Simulation summary

formula, symmetry, theory, remark, "E_mix (ref. CuHg₂AlTe₄ and CuHg₂AlSe₄, both Pmn21) [meV per atom]"
Cu₂Hg₄Al₂TeSe₇, Pm, r²SCAN, -, 8.548
CuHg2AlTe3Se, Pc, HSE06, doubtful: it includes the strain energy of another functional's geometry, 11.90